{"formula": "YAlN2", "sg": "R-3m", "case": "(11-20) surface, 8.0 Å film", "xc": "LDA", "VBM depth below vacuum [eV]": 3.4}
{"formula": "rutile SnO2", "sg": "P42/mnm", "case": "(100) surface, 9.5 Å film", "xc": "HSE06@PBE", "VBM depth below vacuum [eV]": 9.4, "measured": "SnO2 (P42/mnm): ionisation energy 8.6 eV"}
{"formula": "wurtzite ClLi(10-10) slab", "case": "13.6-Å-thick slab", "xc": "LDA", "VBM depth below vacuum [eV]": 7.7}
{"formula": "PSc(11-20) slab", "sg": "P6_3/mmc, No. 194", "case": "3.7-Å-thick slab", "xc": "r²SCAN", "VBM depth below vacuum [eV]": 5.5}
{"formula": "I2Mg", "case": "sheet", "xc": "GGA-PBEsol", "VBM depth below vacuum [eV]": 6.4}
{"formula": "MgTe", "sg": "F-43m", "case": "(110) surface, 20.7 Å film", "xc": "HSE", "VBM depth below vacuum [eV]": 6.4}
{"formula": "NbO4Y(001) slab", "sg": "P2_1, No. 4", "case": "5.3-Å-thick slab", "xc": "GGA-PBE", "VBM depth below vacuum [eV]": 3.6}
{"formula": "BaFPZn(100) slab", "sg": "P4/nmm, No. 129", "case": "8.3-Å-thick slab", "xc": "vdW-DF2", "VBM depth below vacuum [eV]": 3.7}
{"formula": "AlGa2P3(11-20) slab", "sg": "P3m1, No. 156", "case": "5.8-Å-thick slab", "xc": "HSE06@PBE", "VBM depth below vacuum [eV]": 5.9}
{"formula": "C2KLaO6(100) slab", "sg": "Pmn2_1, No. 31", "case": "5.1-Å-thick slab", "xc": "GGA-PBEsol", "VBM depth below vacuum [eV]": 5.9}
{"formula": "chalcopyrite As2CdSi(110) slab", "case": "4.2-Å-thick slab", "xc": "GGA-PBE", "VBM depth below vacuum [eV]": 5.4}
{"formula": "AgNaO(110) slab", "sg": "F-43m, No. 216", "case": "8.1-Å-thick slab", "xc": "RPBE", "VBM depth below vacuum [eV]": 3.3}
{"formula": "Bi2O2Se", "sg": "I4/mmm", "case": "(101) surface, 7.5 Å film", "xc": "PBE+D3(BJ)", "VBM depth below vacuum [eV]": 4.7, "measured": "Bi2O2Se (I4/mmm): ionisation energy 5.1 eV (n-type, valence band level)"}
{"formula": "m-O2Zr(001) slab", "case": "5.2-Å-thick slab", "xc": "HSE06@PBE", "VBM depth below vacuum [eV]": 8.3}
{"formula": "Al3NPAs", "sg": "P3m1", "case": "(11-20) surface, 7.3 Å film", "xc": "HSEsol", "VBM depth below vacuum [eV]": 5.8}
{"formula": "ordered Ge0.5Si0.5O2(100) slab", "sg": "Pmn2_1, No. 31", "case": "4.2-Å-thick slab", "xc": "GGA-PBEsol", "VBM depth below vacuum [eV]": 7.3}